Calculated properties

Calculations on YAu2Ge2 in P4/nmm with DFT-r2SCAN yield a V/N of 20.0 A^3/atom.
With DFT-r2SCAN, we obtain for LiSmO2 in P4/mmm a V/N of 11.7 A^3/atom.